[r2SCAN+rVV10] CaGaGeO6Y in P21, (012) slab: surface formation energy = 1.68 J m-2
[r2SCAN, with a core hole] MnO2 in Pbca, element: O: mean O 1s BE (with core hole) = 528.28 eV, range of O 1s core-level binding energies across sites = 0.05 eV
[HSE06] BiIO12Zn6 in R-3: computed band gap = 2.56 eV
[HSE06+D3] GaAlO3 in R-3: formation energy = -2.62 eV per atom